Simulation summary

1. amorphous InGaZnO4, O atom (bonded to 3 In and 1 Ga; to 2 In and 1 Ga without the defect; 3.15 Å from the defect) at interstitial H (charge -1; as H on metal; nearest metals Zn at 1.8 Å, In at 1.8 Å, In at 2.6 Å, In at 3.2 Å and Ga at 3.3 Å): LAK on r²SCAN geometries (remark: such values missed their lab check; a learned potential made the glass; usually not the lowest form at this charge; includes a lasting rearrangement of the glass) nuclear quadrupole coupling constant C_Q of ¹⁷O 2.43 MHz